Computed values

Compound  Method  Cell length a [Å]  Unit-cell parameter c [Å]  Mass per unit volume [g cm⁻³]  Mean nearest-neighbour distance [Å]  Smallest first-neighbour distance of tantalum [Å]  Largest Ta–ligand distance in the first coordination shell [Å]  observed
layered perovskite rubidium lanthanum tantalate  r2SCAN  3.881  11.24  6.848  2.112  1.789  1.988  a = 3.881, c = 11.121 Å (tetragonal layered perovskite, powder, X-ray diffraction)